First-principles data

Compound	Symmetry	Case	Method	Remark	Result	measured
orthorhombic NiPtCoMn	Imma, orthorhombic	-1% biaxial strain in the (001) plane	WC	-	calculated E_gap 0.0 eV	-
Ba2Sc4HfZrO12	Pm	at 4 GPa	DFT (PBEsol)	-	lattice parameter a 5.363 angstrom; cell parameter along the b axis 8.135 angstrom; unit-cell parameter c 5.615 angstrom; crystallographic density Dx 6.210 g/cm³; mean nearest-neighbor separation 2.112 angstrom; min. Ba–1NN distance 2.477 angstrom	-
hexagonal BaSe	P63/mmc, hexagonal	at 0.5 GPa, started as P63/mmc	r2SCAN meta-GGA	-	G_VRH 20.76 GPa; Hill-averaged Young's modulus 52.99 GPa; ΔH relative to the NaCl-type structure 72.51 meV atom⁻¹	-
HfZrS4	P-3m1	-	PBE+D3(BJ)	-	min. optical phonon freq. at Γ (imag. as negative) 29.61 cm-1; one-third of the trace of the high-frequency dielectric tensor 9.588; orientationally averaged refractive index in the long-wavelength limit 3.096	-
MoWCo6	P-6m2	-	PET-OMat-S (machine-learned potential)	without LO-TO splitting	maximum zone-center phonon frequency (no LO-TO splitting) 292 cm-1	-
hexagonal ordered ScIn0.5Al0.5O3	P-6m2, hexagonal	-	HSE06 hybrid DFT	-	calculated E_gap 4.1 eV	-
alpha-cristobalite SiO2	P41212	-	DFT (PBEsol)	doubtful: it includes the strain energy of another functional's geometry	ΔE relative to P63/mmc -39.55 meV atom⁻¹	-
trigonal WSiC2	P3m1, trigonal	+1.5% biaxial strain in the (0001) plane	DFT (PBEsol)	-	min. optical phonon freq. at Γ (imag. as negative) 150.0 cm-1	-
B5P3N2	R3m	-	r2SCAN meta-GGA	-	crystallographic density Dx 3.092 g/cm³; mean nearest-neighbor separation 1.740 angstrom; lattice parameter a 2.981 angstrom; unit-cell parameter c 36.63 angstrom; mean bond length between the N site and its 4 nearest neighbours 1.740 angstrom	-
monoclinic TiHfY2O7	C2/m, monoclinic	C2/m order with 0% unlike pairs	MACE-MPA-0 (machine-learned potential)	-	formation energy per atom -3.6 eV per atom	-
HfZrN2	P3m1	-	PET-MAD-S 1.6 (machine-learned potential)	-	G_VRH 172.9 GPa; Hill-averaged Young's modulus 412.8 GPa; highest Γ-point phonon frequency of the simulation cell 641.6 cm-1; ΔE relative to the P-6m2 ordered structure (17% unlike pairs) -5.355 meV atom⁻¹; Poisson's ratio (Voigt–Reuss–Hill average) 0.194; longitudinal sound speed in the polycrystalline material 6.586 km s⁻¹	-
Cu6ZnGe	P-6m2	-1% uniaxial strain along [0001]	PET-OMAD-S (machine-learned potential)	-	atomic volume 12 Å^3/atom	-
tetragonal SnTiCs4Cl12	P4/mmm, tetragonal	-	DFT (PBEsol)	-	crystallographic density Dx 3.473 g/cm³; mean nearest-neighbor separation 2.664 angstrom; lattice parameter a 7.248 angstrom; unit-cell parameter c 10.22 angstrom; mean bond length between the Ti site and its 6 nearest neighbours 2.343 angstrom	-
rock-salt NaCl	Fm-3m	-3% uniaxial strain along [111]	DFT (PBEsol)	-	min. optical phonon freq. at Γ (imag. as negative) 170.4 cm-1; one-third of the trace of the high-frequency dielectric tensor 2.581; orientationally averaged refractive index in the long-wavelength limit 1.607; extraordinary minus ordinary refractive index 0.000	unstrained NaCl (Fm-3m): electronic permittivity = 2.25 (table mostly at 300 K), refractive index = 1.54 (approximate)
trigonal MoTiZrN3	P3m1, trigonal	-	LAK	-	density of states within about 0.2 eV of the Fermi energy 0.463 states/eV per atom	-
monoclinic TiTaSiGe	Pm, monoclinic	-	PET-OMat-S (machine-learned potential)	without LO-TO splitting	maximum zone-center phonon frequency (no LO-TO splitting) 380 cm-1	-